Crystal & Symmetry & Case & Theory & Remark & Density of states within about 0.2 eV of the Fermi energy [states/eV per atom] \\
\hline
TiO2 & - & thin film exposing the (110) face, t ≈ 10 Å, outermost O atoms replaced with Se & r2SCAN meta-GGA & doubtful & 0.196 \\
AuCu3Sn4 & C2/m & (010) surface, 8.5 Å film & DFT (PBE) & - & 0.456 \\
Cd & - & thin film exposing the (001) face, t ≈ 11 Å, outermost Cd atoms replaced with Ag & vdW-DF2 & - & 0.351 \\
NbSb2 & C2/m & (110) slab, film 13.4 angstroms in thickness & DFT (PBEsol) & - & 0.424 \\